In4B2N4AsP (Cm) by r²SCAN -> mean distance from the In site to its 3 nearest neighbours 2.200 Å
KInSi (P-6m2), using the KGaSi cell parameters by r²SCAN (remark: doubtful: two programs disagree under PBEsol) -> mean distance from the In site to its 3 nearest neighbours 2.394 Å
Ba2SrIn2O6 (C2/m) by r²SCAN -> mean distance from the In site to its 3 nearest neighbours 1.997 Å
In2B2N2SbAs (Cm) by r²SCAN -> mean distance from the In site to its 3 nearest neighbours 2.201 Å